Calculated properties

With r²SCAN, we obtain for V_O near the GeO2/Ge(001) interface (0.6 Å into the amorphous GeO2 from interface 1, total charge 0, reaction: among the atoms of Ge-Ge + NH3, a step that breaks N-H and forms Ge-H) (remark: one path at one site in one model; a more direct path may be much lower; an end point may not be fully relaxed; not checked against measurements) a reverse barrier of 0.33 eV.

Calculations on an F atom (bonded to C) of intact adsorbed CF on bare TiN(100) (coverage 0.86 per nm²) with r²SCAN+rVV10 (remark: at best metastable, as a reacted form is lower) yield a bond length F-C of 1.43 Å and a height above the adsorbate-free surface's top heavy atom of 2.2 Å.

With DD-r²SCAN, we obtain for the C-F pair (C_i–F_i) in c-Si (net spin 1 μB at charge 0 and 0 μB at charge -1) (remark: such values missed their lab check) a relaxation energy (charge 0, from the geometry of charge -1) of 0.10 eV, a Huang Rhys factor (charge 0, from the geometry of charge -1) of 2.8, an effective phonon energy (charge 0, along the 0/-1 configuration coordinate) of 35 meV, a relaxation energy (charge -1, from the geometry of charge 0) of 0.10 eV, a Huang Rhys factor (charge -1, from the geometry of charge 0) of 2.8 and an effective phonon energy (charge -1, along the 0/-1 configuration coordinate) of 37 meV.

Calculations on a C atom (bonded to O and Ni, and to Si of the surface) of intact adsorbed Ni(CO)4 on bare, unpassivated NiSi(010) (space group No. 62, Pnma setting, b shortest) (coverage 0.89 per nm²) with RPBE ΔSCF on r²SCAN+rVV10 geometries (remark: not checked against measurements; the thin slab distorts; the surface is metastable, as it has a lower form; partly dissociated, with a bond stretched by over 18%; at best metastable, as a reacted form is lower) yield a core-level C 1s binding-energy shift (relative to C bonded to O and Ni in gaseous Ni(CO)4, after adding the adsorbate-free surface's work function) of -3.66 eV.

With HSE06 ΔSCF on r²SCAN+rVV10 geometries, we obtain for a Cl atom (bonded to Mo; 2.4 Å above the adsorbate-free surface's top heavy atom) of intact adsorbed MoOCl4 on HfO2(-111) (monoclinic, clean surface) (coverage 0.76 per nm²) (remark: its lab check passed, but had no case like this) a core-level Cl 2p3/2 binding energy (from the vacuum level of the adsorbate-free surface, calibrated to one measured line) of 204.36 eV.

With LAK on r²SCAN geometries, we obtain for a Ga atom (bonded to 4 O; 3.80 Å from the defect) at an O vacancy (charge 0; the missing O was bonded to 2 Ga; nearest metals Ga at 1.4 Å, Ga at 1.6 Å, Ga at 2.7 Å, Ga at 3.6 Å and Ga at 3.6 Å) in amorphous Ga2O3 (remark: such values missed their lab check; a learned potential made the glass) a quadrupole coupling C_Q of ⁷¹Ga of -19.0 MHz.

Calculations on an O atom (bonded to 1 In and 2 Ga; 2.38 Å from the defect) at an O vacancy (charge 0; the missing O was bonded to 2 In, 1 Ga and 1 Zn; nearest metals Zn at 1.4 Å, In at 1.8 Å, In at 2.3 Å, Ga at 2.7 Å and Ga at 3.8 Å) in amorphous indium gallium zinc oxide with an atomic ratio of In:Ga:Zn = 2:3:1 with HSE06 on r²SCAN geometries (remark: such values missed their lab check; a learned potential made the glass) yield a quadrupole coupling C_Q of ¹⁷O of 5.89 MHz.

With PBEsol on HSE06 geometries, we obtain for the Hf-Ti pair (Hf_Zr–Ti_Zr) in monoclinic ZrO2 (P21/c) (charge -1, spin 1/2, about C1 symmetry, nucleus: Hf with 7 O at 2.07 to 2.26 Å, part of the defect, 3.43 Å from the atom with the most spin) (remark: hardly checked against measurements for such a metal; the isotropic part lacks core polarization) an isotropic ¹⁷⁷Hf hyperfine coupling a of -0.38 MHz and an axial ¹⁷⁷Hf hyperfine coupling b (A∥ = a + 2b) of 0.07 MHz.

With HSE, we obtain for Co on La's site in hexagonal La2O3 (P-3m1) (net spin 5 μB at charge +3 and 6 μB at charge +2) (remark: the same atoms are lower as another defect; may be a broken-symmetry spin state; the spin is unsure; from an extrapolated curve; such values missed their lab check) a relaxation energy (charge +3, from the geometry of charge +2) of 1.00 eV and a Huang Rhys factor (charge +3, from the geometry of charge +2) of 44.

Calculations on the aqueous cleavage of the Si-N bond of Si(OH)3-NHSiF3 (a cluster model of silicon nitride) by water (helped by H3PO4) (3 further explicit waters, etchant at 1 mol/L, associative path) with ωB97M-V/C-PCM//B3LYP-D4 (remark: this method missed its lab check; in ωB97M-V/SMD it lies below a neighboring minimum, so is no barrier from that side) yield a Gibbs energy of the second transition state relative to the separated reactants (H transfer, 25 °C) of 54.0 kJ/mol and a Gibbs energy of the third transition state relative to the separated reactants (Si-N breaks, 25 °C) of 41.9 kJ/mol.

Calculations on an N atom (in a molecule with no bond to the surface; bonded to 2 C and Hf; one of 3 alike) of intact adsorbed HfCp(NMe2)3 on amorphous SiO2 surface at a coverage of 4.1 OH per nm² (coverage 0.69 per nm²) with r²SCAN ΔSCF on r²SCAN+rVV10 geometries (remark: not checked against measurements; one small patch, and a learned potential made the glass; the surface is metastable, as it has a lower form; at best metastable, as a reacted form is lower) yield a core-level N 1s binding-energy shift (relative to N bonded to 2 C and Hf in gaseous HfCp(NMe2)3, a mean over 3 such atoms) of 0.58 eV, an initial-state part of the N 1s shift (relative to N bonded to 2 C and Hf in gaseous HfCp(NMe2)3, a mean over 3 such atoms) of 1.22 eV and a final-state (screening) part of the N 1s shift (relative to N bonded to 2 C and Hf in gaseous HfCp(NMe2)3, a mean over 3 such atoms) of -0.64 eV.

With scalar-relativistic ωB97M-V, we obtain for the isolated neutral Lu–Pb diatomic system (lowest electronic state found, relative to the separate atoms) (remark: not checked against measurements) an interaction energy (0.45 Å apart) of 7709.9 eV, an interaction energy (0.5 Å apart) of 5405.6 eV, an interaction energy (0.6 Å apart) of 2761.1 eV, an interaction energy (0.7 Å apart) of 1527.2 eV, an interaction energy (0.8 Å apart) of 884.3 eV and an interaction energy (0.9 Å apart) of 531.2 eV.